First-principles data

optB86b-vdW run on Y₂ZnTe (R-3m, no. 166) finished: net magnetization = 0.00 Bohr magnetons per atom
r²SCAN run on Sc₃N₂S (P-3m1, no. 164) finished: modulus of rigidity = 122 GPa, Young's modulus = 295 GPa